Simulation summary

1. Fe5Si (space group P-3m1), (01-12) face: DFT-r2SCAN specific surface energy 2.28 J/m^2
2. Tm5MgIn3 (space group P63/mcm), (10-11) face: DFT-r2SCAN specific surface energy 1.15 J/m^2